DFT results

excess K atom in non-crystalline TeO2, defect charge +1, E_F at mid-gap, mean over cells (lowest-energy site in each) by DD-PBE0 on r²SCAN geometries (remark: not checked against measurements; a learned potential made the glass) -> solution energy (against a free K atom) -2.96 eV
excess In atom in non-crystalline Y2O3, charge state 0, averaged over the lowest-energy site in each cell by r²SCAN (remark: not checked against measurements; a learned potential made the glass) -> solution energy (against bulk In) 1.80 eV, solution energy (against a free In atom) -0.60 eV
niobium disilicide (NbSi2) in P6222, hexagonal, Bi_Nb center by RPBE on r²SCAN geometries (remark: not checked against measurements) -> solution energy (against bulk Bi and bulk Nb) 6.19 eV
an extra Ga atom in amorphous LaAlO3, charge +3, Fermi level at mid-gap, mean over cells' lowest sites by HSE06 on r²SCAN geometries (remark: not checked against measurements; a learned potential made the glass; the glass settled further in some cells) -> solution energy (against a free Ga atom) -3.13 eV
rhodium silicide (RhSi) in Pnma, orthorhombic, Sc_Si center by optB86b-vdW on r²SCAN geometries (remark: not checked against measurements) -> solution energy (against bulk Sc and bulk Si) 0.75 eV
tantalum carbide (TaC) in Fm-3m, cubic, Be_Ta center by PBEsol on r²SCAN geometries (remark: not checked against measurements) -> solution energy (against bulk Be and bulk Ta) 3.05 eV
W in Pm-3n, interstitial Br, most stable site, Br next to 5 W, Br taken from Br2 gas by PBEsol on rescaled r²SCAN geometries (remark: not checked against measurements) -> solution energy (without zero-point energy) 8.42 eV, solution energy (with zero-point energy from r2SCAN) 8.47 eV
niobium trialuminide (NbAl3) in I4/mmm, tetragonal, Ir_Nb center by r²SCAN (remark: not checked against measurements) -> solution energy (against bulk Ir and bulk Nb) 0.62 eV
ruthenium monosilicide (RuSi) in Pm-3m, cubic, La_Ru center by PBEsol on r²SCAN geometries (remark: not checked against measurements) -> solution energy (against bulk La and bulk Ru) 5.80 eV
excess Pd atom in non-crystalline Ti47N33O20, initially placed in the largest voids and relaxed, averaged over sites by r²SCAN (remark: not checked against measurements; a learned potential made the glass) -> solution energy (against bulk Pd) 1.22 eV
vanadium aluminum carbide (V2AlC) in P63/mmc, hexagonal, one N atom captured by the V monovacancy, N with 3 Al and 2 V neighbors, incl. vacancy formation, μ_N from NH3 with H2 released, μ_V from pure V by PBEsol on rescaled r²SCAN geometries (remark: not checked against measurements) -> solution energy (without zero-point energy) 4.24 eV, solution energy (with zero-point energy from r2SCAN) 3.84 eV
titanium disilicide (TiSi2) in Fddd, orthorhombic, Re_Si center by optB86b-vdW on r²SCAN geometries (remark: not checked against measurements) -> solution energy (against bulk Re and bulk Si) 1.68 eV